Simulation summary

one He atom on free-standing monolayer h-BN with a ten-atom hole (two fused rings) whose 8 rim atoms each carry one H, the relaxed defect's two sides differ, and one is called the upper / transition-state theory on r2SCAN+rVV10 (remark: not checked against measurements; rough, by a factor of ten or more; no tunnelling) / log10(rate/s⁻¹) for single-pore barrier crossing from the gas (p = 1 bar, T = 25 °C) 6.5 / common logarithm of the kinetic prefactor in s⁻¹ for transmission through one opening from gas at 1 bar and 25 °C 7.5 / log10(rate/s⁻¹) for single-pore barrier crossing from the gas (p = 1 bar, T = 400 °C) 7.3 / common logarithm of the kinetic prefactor in s⁻¹ for transmission through one opening from gas at 1 bar and 400 °C 7.7
one Ar atom on free-standing graphene with a 21.8° tilt boundary of pentagons and heptagons / transition-state theory on RPBE-D3(0) on r2SCAN+rVV10 geometries (remark: not checked against measurements; bonds of the sheet break open; rough, by a factor of ten or more; no tunnelling) / log10(rate/s⁻¹) for single-pore barrier crossing from the gas (p = 1 bar, T = 25 °C) -242.3 / log10(rate/s⁻¹) for single-pore barrier crossing from the gas (p = 1 bar, T = 400 °C) -104.2
H2S/graphene (one molecule, free-standing sheet, one C6 ring missing, 6 rim C replaced by N) / transition-state theory on RPBE-D3(0) on r2SCAN+rVV10 geometries (remark: not checked against measurements; assumes that the spin changes freely; the molecule can also react with the sheet; rough, by a factor of ten or more; no tunnelling) / log10(rate/s⁻¹) for single-pore barrier crossing from the gas (p = 1 bar, T = 25 °C) -11.8 / log10(rate/s⁻¹) for single-pore barrier crossing from the gas (p = 1 bar, T = 400 °C) -2.4
one CO2 molecule on free-standing monolayer h-BN with a ten-atom hole (two fused rings) whose 8 rim atoms each carry one H, the relaxed defect's two sides differ, and one is called the upper / transition-state theory on RPBE-D3(0) on r2SCAN+rVV10 geometries (remark: not checked against measurements; rough, by a factor of ten or more; no tunnelling) / log10(rate/s⁻¹) for single-pore barrier crossing from the gas (p = 1 bar, T = 25 °C) 6.8 / log10(rate/s⁻¹) for single-pore barrier crossing from the gas (p = 1 bar, T = 400 °C) 6.4
one He atom on free-standing graphene with a six-atom hole (one ring) whose 6 rim atoms each carry one H / transition-state theory on RPBE-D3(0) on r2SCAN+rVV10 geometries (remark: not checked against measurements; rough, by a factor of ten or more; no tunnelling) / log10(rate/s⁻¹) for single-pore barrier crossing from the gas (p = 1 bar, T = 25 °C) 0.0 / log10(rate/s⁻¹) for single-pore barrier crossing from the gas (p = 1 bar, T = 400 °C) 3.9
one selenium atom on suspended monolayer 1H-WS2 with a single top-side sulfur vacancy / transition-state theory on r2SCAN+rVV10 (remark: not checked against measurements; bonds of the sheet break open; the guest pulls one of the sheet's atoms from its place; the atom probably desorbs more easily than it passes; rough, by a factor of ten or more; no tunnelling) / log10 of the rate of crossing the barrier through the sheet in s⁻¹ (from where it lands from above, 25 °C) -128.7 / log10 of the prefactor for crossing the barrier through the sheet in s⁻¹ (from where it lands from above, 25 °C) 12.4 / log10 of the rate of crossing the barrier through the sheet in s⁻¹ (from where it lands from above, 400 °C) -50.1 / log10 of the prefactor for crossing the barrier through the sheet in s⁻¹ (from where it lands from above, 400 °C) 12.4